First-principles data

Task: estimate the DFT (r2SCAN) result for a (001)-oriented ordered Cu$_{2}$Hg$_{0.6}$Zn$_{0.4}$SnS$_{4}$ surface (C2, #5) (S termination above Cu, S, Sn, S, Cu, S, Hg, S, Cu and S, from the bulk band edges).
Answer: CBM depth below vacuum 6.05 eV

Task: estimate the hybrid DFT (HSE06) result for a (11$\bar{2}$0)-oriented magnesium cyanamide surface (R$\bar{3}$m, #166) (MgCN$_{2}$ termination above MgCN$_{2}$, from the bulk band edges).
Answer: CBM depth below vacuum 0.97 eV

Task: estimate the DFT (r2SCAN) result for a (001)-oriented Cu$_{2}$ZnSiSeS$_{3}$ surface (Cm, #8) (half a plane of Cu termination above Se, from the bulk band edges).
Answer: CBM depth below vacuum 3.15 eV

Task: estimate the hybrid DFT (HSE06) result for a (110)-oriented ordered CuGaTe$_{0.5}$Se$_{1.5}$ surface (C2, #5) (Se termination above Ga and Se, from the bulk band edges).
Answer: CBM depth below vacuum 4.31 eV

Q: What does r2SCAN+rVV10 give for a (001)-oriented C$_{2}$H$_{5}$KN$_{3}$O$_{3}$PS$_{2}$ surface (P$\bar{1}$, #2) (H termination above HS, from the bulk band edges)?
A: The CBM depth below vacuum is 1.90 eV.

Task: estimate the hybrid DFT (HSE06) result for a (10$\bar{1}$4)-oriented ordered Mg$_{0.5}$Hg$_{0.5}$Se surface (R3m, #160) (half a plane of MgHg termination above Se, from the bulk band edges).
Answer: CBM depth below vacuum 5.34 eV

Task: estimate the DFT (r2SCAN) result for a (011)-oriented BeSiAsP surface (I2$_{1}$2$_{1}$2$_{1}$, #24) (half a plane of As termination above Be, from the bulk band edges).
Answer: CBM depth below vacuum 3.82 eV

Task: estimate the DFT (r2SCAN) result for a (100)-oriented cubic strontium magnesium tungstate surface (Sr$_{2}$O$_{2}$ termination above MgWO$_{4}$, from the bulk band edges).
Answer: CBM depth below vacuum 1.60 eV

Q: What does DFT (r2SCAN) give for a (100)-oriented scandium molybdate surface (Pbcn, #60) (O termination above O and MoO, from the bulk band edges)?
A: The CBM depth below vacuum is 4.52 eV.

Q: What does r2SCAN+rVV10 give for a (110)-oriented Al$_{2}$BiAs surface (I$\bar{4}$2d, #122) (Al termination above BiAs, from the bulk band edges)?
A: The CBM depth below vacuum is 3.71 eV.

Q: What does hybrid DFT (HSE06) give for a (023)-oriented GeNTe surface (C2/m, #12) (N termination above N, N, half a plane of Te and N, from the bulk band edges)?
A: The CBM depth below vacuum is 3.59 eV.

Q: What does hybrid DFT (HSE06) give for a (010)-oriented Cs$_{3}$Au$_{2}$Br$_{11}$ surface (P2$_{1}$/c, #14) (Br termination above half a plane of Br, Br, Cs, Br, Br, Au, half a plane of Br and Cs, from the bulk band edges)?
A: The CBM depth below vacuum is 5.91 eV.